{"formula": "low-density non-crystalline InGaZnO4 (mass density 5.24 g/cm³)", "case": "In atom (bonded to 5 O; 3.88 Å from the defect) at an O vacancy holding one H (charge +1; as H on metal; the missing O was bonded to 1 In, 1 Ga and 1 Zn; nearest metals Zn at 1.9 Å, In at 2.2 Å, Zn at 2.7 Å, Ga at 2.9 Å and In at 3.2 Å)", "xc": "r²SCAN", "remark": "such values missed their lab check, which had only other elements; a learned potential made the glass", "quadrupole coupling C_Q of ¹¹⁵In [MHz]": 353, "field-gradient asymmetry η": 0.48}